First-principles data

MACE-MPA-0 (machine-learned potential) predicts that an O2 Pr2 Te1(100) slab [#139] (4.0 Å film) has a specific surface energy of 0.71 J/m2.

DFT-r2SCAN predicts that substitutional palladium on the copper site in stannite-type Cu2HgSiTe4 (25% Pd) has a calculated energy separation between the highest filled and lowest empty states of 0.000 eV.

mBEEF gives hafnium titanium nitride (Hf6TiN7) [#148] (remark: doubtful) a density of states within about 0.4 eV of the Fermi energy of 0.340 states/eV per atom.

DFT-r2SCAN predicts that the (010) surface of bismuth indium selenide (BiInSe3) [#62] (8.2 Å film) has an ionization potential of 5.98 eV.

DFT-PBEsol gives Al substituting for Ge in Y6ZnGeN8 [P-42m] (1 in 4) a substitution energy E_sub of -1.02 eV.

DFT-r2SCAN predicts that the (100) surface of AuAsO4 [I-4] (12.1 Å film) has a conduction band minimum below the vacuum level of 6.21 eV.

DFT-HSE06 predicts that In substituting for Sn in Ti3Sn [Pm-3m] (1 in 8) has a density of states within about 0.4 eV of the Fermi energy of 0.901 states/eV per atom.

DFT-PBEsol gives substitutional aluminum on the tin site in Mg6GaSn intermetallic [#123] (1 in 8) a substitution energy E_sub of 0.68 eV.

DFT-PBEsol predicts that a neutral titanium monovacancy in titanium ruthenium oxide (TiRuO3) [#148] (40-atom cell, from the pure elements) has an energy of formation of 4.74 eV.

RS-DDH predicts that substitutional tin on the tantalum site in nickel tantalum oxide (NiTa2O6) [#136] (1 in 8) has a calculated energy separation between the highest filled and lowest empty states of 1.467 eV, a total magnetic moment per cell of 7 Bohr magnetons and a largest single-site spin moment (m_max) of 1.729 Bohr magnetons.

DFT (LDA) predicts that Cu2 Si1 Te4 Zn1 [#1] (remark: doubtful: the gap is so narrow that the bands may be crossed or inverted) has a calculated E_gap of 0.14 eV. Measurements on Cu2 Si1 Te4 Zn1 (stannite, I-42m) find a band gap of 1.47 eV (300 K, direct).

DFT-r2SCAN predicts that a perovskite ZnGeO3(001) slab [#62] (5.0 Å film) has a calculated E_gap of 2.12 eV.

DFT-r2SCAN predicts that the (110) surface of Y5PtZn4 [P4/mmm] (10.0 Å film) has a specific surface energy of 1.17 J/m2.

DFT-r2SCAN gives Ta2CrFe3 [R-3m] a density of states within about 0.4 eV of the Fermi energy of 0.797 states/eV per atom, a DOS spin polarization near EF of 31.69 % and a largest single-site spin moment (m_max) of 2.287 Bohr magnetons.

PET-OMat-S (machine-learned potential) predicts that the (11-20) surface of BaPdCuSi [R3m] (6.3 Å film) has a specific surface energy of 0.74 J/m2.

PBEsol+DMFT predicts that a freestanding sheet of nickel gallium telluride (Ni3GaTe2) has a largest persistent d-electron local moment in the paramagnet of 0.089 Bohr magnetons and a maximum short-time (τ = 0) d-shell moment of 0.999 Bohr magnetons.

MACE-MPA-0 (machine-learned potential) predicts that a hexagonal perovskite RbCoCl3(11-20) slab [#194] (13.8 Å film) has a specific surface energy of 0.18 J/m2.

vdW-DF2 gives a neutral Au-on-Al antisite (8-fold site) in La3Au8Al3 [P-1] (28-atom cell) a density of states within about 0.4 eV of the Fermi energy of 0.538 states/eV per atom.

DFT-r2SCAN predicts that a neutral rhodium monovacancy in RhAg2In intermetallic [#123] (32-atom cell) has a density of states within about 0.4 eV of the Fermi energy of 0.303 states/eV per atom.

DFT-PBEsol gives Mg3Hf2ZrNi3 intermetallic [#38] a calculated E_gap of 0.00 eV.

DFT-PBEsol predicts that a neutral nitrogen monovacancy in B1 N4 Zr5 [#87] (30-atom cell, from the pure elements) has an energy of formation of 3.36 eV.

DFT-r2SCAN predicts that an Ag2 Hg1 Se1 Si1 Te3(010) slab [#8] (4.4 Å film) has a specific surface energy of 0.27 J/m2.

DFT (LDA) predicts that a freestanding sheet of Hf2 S4 Se2 Sn1 [#8] (2 layers) (remark: doubtful) has a conduction band minimum below the vacuum level of 5.53 eV.

DFT-HSE06 gives substitutional boron on the iron site (site 1 of 2) in iron oxide (Fe3O4) [#38] (1 in 18) (remark: doubtful: the cells may differ in a second way, such as a distortion that only some of them made, so their differences needn't come from the stated change) a density of states within about 0.4 eV of the Fermi energy of 0.016 states/eV per atom.